{"compound": "PbCd4S5", "space_group": "C2/m", "method": "DFT-LDA", "energy of formation [eV/atom]": -0.75}
{"compound": "Cd4Zn4STe7", "space_group": "Cm", "method": "MACE-MPA-0+D3(BJ) (machine-learned potential)", "energy of formation [eV/atom]": -0.38}